ordered In0.5Al0.5N (#122); DFT-HSE06; theoretical direct band gap 2.550 eV [lab value: In0.5Al0.5N (alloy, wurtzite, P63mc): optical gap 2.56 eV (film, sputtered on sapphire, degenerate n-type 10^20-10^21 cm-3, Burstein-Moss shifted)]